1. Ag$_{12}$In$_{6}$Sn (R$\bar{3}$), point defect In$_{Ag}^{0}$ (10-fold site), cell size N$_{atoms}$ = 38: r2SCAN meta-GGA mean outward displacement of first-shell atoms from the defect site 0.059 Å, largest atomic shift in the host crystal 0.178 Å
2. Ge$_{6}$STe$_{5}$ (Pm), point defect V$_{Ge}^{0}$ (site 3 of 6), cell size N$_{atoms}$ = 24: r2SCAN meta-GGA mean outward displacement of first-shell atoms from the defect site 0.009 Å, largest atomic shift in the host crystal 0.646 Å
3. AgH$_{2}$SO$_{5}$ (P$\bar{1}$), point defect V$_{Ag}^{0}$ (site 2 of 2), cell size N$_{atoms}$ = 36: r2SCAN meta-GGA mean outward displacement of first-shell atoms from the defect site 0.189 Å, largest atomic shift in the host crystal 0.862 Å
4. NbPt6Sn (P4/mmm), neutral Pt-on-Sn antisite, 32-atom cell: r2SCAN meta-GGA mean outward displacement of first-shell atoms from the defect site -0.004 Å, largest atomic shift in the host crystal 0.034 Å